Calculated properties

Calculations on Ba₃Ge₂Si₂ (space group Immm, No. 71) with N12 yield an average DOS within approximately ±0.4 eV of the Fermi level of 0.625 states/eV per atom.
Calculations on a Nb atom occupying a Mo lattice site (site 1 of 3) in Al₁₂Mo₃Ti (space group Cm, No. 8) (1/6 substitution) with HISS+SOC (remark: doubtful: the average over energy may be far from the value at the Fermi level itself, and can even change the other way) yield an average DOS within approximately ±0.4 eV of the Fermi level of 0.257 states/eV per atom.